First-principles data

Zr<sub>4</sub>CN<sub>3</sub> [Pm-3m, no. 221] by r²SCAN => formation energy -1.76 eV/atom
orthorhombic NiGe [Pnma, no. 62] by LDA (remark: doubtful: it includes the strain energy of another functional's geometry) => formation energy -0.30 eV/atom
NbMoSe<sub>4</sub> [Pmma, no. 51], two-dimensional crystal, number of layers: 1 by LDA (remark: doubtful: it includes the strain energy of another functional's geometry) => formation energy -0.73 eV/atom
wurtzite CdS [P63mc] by PBEsol+D3(BJ) => formation energy -0.69 eV/atom; vs measured: formation enthalpy -161.9 kJ/mol (greenockite, 298.15 K)
Ta<sub>6</sub>CN<sub>2</sub> [P-31m, no. 162] by LAK (remark: doubtful: it includes the strain energy of another functional's geometry) => formation energy -0.85 eV/atom
GeC [Imm2, no. 44], two-dimensional crystal, number of layers: 1 by PET-MAD-S 1.6 (machine-learned potential) (remark: doubtful: it includes the strain energy of another functional's geometry) => formation energy 0.80 eV/atom
Zn<sub>7</sub>CdS<sub>2</sub>Se<sub>2</sub>Te<sub>4</sub> [Pm, no. 6] by GGA-PBEsol => formation energy -0.50 eV/atom
Ta<sub>2</sub>NiSe<sub>5</sub> [Cmcm, no. 63] by MACE-MPA-0 (machine-learned potential) (remark: doubtful: it includes the strain energy of another functional's geometry) => formation energy -0.73 eV/atom
HgZnS<sub>2</sub> [R3m, no. 160] by AM05 => formation energy -0.47 eV/atom
MgPbHfTiO<sub>6</sub> [R3m, no. 160] by GGA-PBEsol (remark: doubtful: it includes the strain energy of another functional's geometry) => formation energy -2.59 eV/atom
Ba<sub>3</sub>Al<sub>3</sub>Si<sub>2</sub>Ge [R32, no. 155] by MACE-MPA-0 (machine-learned potential) => formation energy -0.42 eV/atom
LiGeSiN<sub>3</sub> [Cm, no. 8] by GGA-PBE => formation energy -0.73 eV/atom
Al<sub>2</sub>B<sub>4</sub>P<sub>5</sub>N [Cm, no. 8] by PET-MAD-S 1.6 (machine-learned potential) => formation energy -0.45 eV/atom
SbScSe<sub>2</sub>Te [R3m, no. 160] by LDA (remark: doubtful: it includes the strain energy of another functional's geometry) => formation energy -0.83 eV/atom
Ni3Cu3Al2 [R-3m] by MACE-MPA-0 (machine-learned potential) => formation energy -0.29 eV/atom
Fe2PtNi3 [P4/mmm] by WC (remark: doubtful: it includes the strain energy of another functional's geometry) => formation energy -0.04 eV/atom
Li<sub>8</sub>Ag<sub>4</sub>Bi<sub>3</sub>Sb [P-43m, no. 215] by AM05 (remark: doubtful: it includes the strain energy of another functional's geometry) => formation energy -0.37 eV/atom
Ga<sub>3</sub>Al<sub>2</sub>PSb<sub>4</sub> [Cm, no. 8] by r²SCAN (remark: doubtful: it includes the strain energy of another functional's geometry) => formation energy -0.28 eV/atom
Sn<sub>3</sub>CGe<sub>2</sub> [P3m1, no. 156] by PBE+rVV10L (remark: doubtful: it includes the strain energy of another functional's geometry) => formation energy 0.47 eV/atom
SnGeSi<sub>4</sub> [Imm2, no. 44] by LDA (remark: doubtful: it includes the strain energy of another functional's geometry) => formation energy 0.11 eV/atom
TiSnS<sub>2</sub>Se<sub>2</sub> [Cm, no. 8] by LDA (remark: doubtful: it includes the strain energy of another functional's geometry) => formation energy -0.79 eV/atom
Zr<sub>3</sub>RhCu<sub>2</sub> [Cmmm, no. 65] by GGA-PBEsol => formation energy -0.35 eV/atom
HfGeSiN<sub>4</sub> [I2<sub>1</sub>2<sub>1</sub>2<sub>1</sub>, no. 24] by AM05 (remark: doubtful: it includes the strain energy of another functional's geometry) => formation energy -0.85 eV/atom
Co4Pt3Cu5 [Pmm2] by PET-OMat-S (machine-learned potential) => formation energy 0.04 eV/atom
La2Co3 [Cmce] by GGA-PBEsol => formation energy -0.07 eV/atom
BaCd<sub>2</sub>Sb<sub>2</sub> [P-3m1, no. 164] by GGA-PBEsol => formation energy -0.53 eV/atom
cubic CsSnBr3 [Pm-3m] by GGA-PBEsol => formation energy -1.35 eV/atom
arsenopyrite (FeAsS) by GGA-PBE (remark: doubtful: it includes the strain energy of another functional's geometry) => formation energy -0.44 eV/atom
Be<sub>4</sub>Se<sub>3</sub>S [P-43m, no. 215] by LAK => formation energy -0.94 eV/atom
Sn<sub>4</sub>S<sub>5</sub>Te<sub>3</sub> [R3m, no. 160] by GGA-PBE => formation energy -0.24 eV/atom
KHS [P2<sub>1</sub>/m, no. 11] by GGA-PBEsol => formation energy -0.80 eV/atom; vs measured: KHS (R-3m): formation enthalpy -264 kJ/mol
WMoSe3Te [Pmn21], sheet, 1 layer by PBE+D3(BJ) => formation energy -0.38 eV/atom